Simulation summary

CaIrIn4 [Cmcm]; DFT (r2SCAN); volume 23.4 A^3/atom
IrNiTiSc [F-43m, no. 216]; DFT (r2SCAN); volume 15.2 A^3/atom
CuRuNiSi [F-43m, no. 216]; DFT (r2SCAN); volume 11.7 A^3/atom
AuPt8Ni2 [C2/m, no. 12]; DFT (r2SCAN); volume 14.8 A^3/atom
Ca2RuCu3Ga4 [P-4m2]; DFT (r2SCAN); volume 17.4 A^3/atom
Sn2CdSrCl8 [P-1, no. 2]; r2SCAN+rVV10; volume 28.6 A^3/atom
Rh9La2Ba [R-3m, no. 166]; DFT (r2SCAN); volume 18.4 A^3/atom
V8Ga [I4/mmm]; DFT (r2SCAN); volume 13.6 A^3/atom